First-principles data

gas-phase reaction SiF3(StBu) → SiF3 + StBu; PBE0-D3(BJ); Si-S bond length to the leaving ligand in the reactant 2.079 angstrom; summed Wiberg-Mayer bond order to the departing ligand 1.03; compliance-based force constant of the bond that breaks 290 N/m; Bader charge of the leaving ligand in the reactant -0.64 e; bond snapping energy (electronic, unrelaxed fragments) 397 kJ/mol